First-principles data

amorphous InGaZnO4 (cooled at 3 K/ps), O atom (bonded to 2 In, 1 Ga and 1 Zn; 2.82 Å from the defect) at an O vacancy (charge 0; the missing O was bonded to 1 In and 2 Ga; nearest metals Ga at 1.5 Å, Ga at 1.7 Å, In at 2.4 Å, In at 3.2 Å and Ga at 3.6 Å) | r2SCAN meta-GGA (remark: not checked against measurements; a learned potential made the glass; with the core hole its sign may differ) | ΔEB(O 1s, initial state) with respect to the pristine-film O average: 0.14 eV | initial-state O 1s core-level binding energy shift relative to the same atom in the defect-free structure: -0.08 eV